Computed values

tetragonal CdIn2O4 (I41/amd) / HSE06 / calculated largest energy gap near the Fermi level: 2.530 eV / calculated occupied-unoccupied gap: 2.530 eV
orthorhombic SnTeS4 (Pmn21), 2D slab, N = 4 layers / rVV10 / electron effective mass: 0.21 m0
monoclinic MgNi6In5 (100) (C2/m), 13.1 Å thick film / HSE06 (remark: doubtful: it includes the strain energy of another functional's geometry) / surface energy γ: 1.16 J m⁻²
tetragonal SnHg3Se4 (I-42m) / r²SCAN / lattice parameter a: 6.330 Å / unit-cell edge length c: 12.60 Å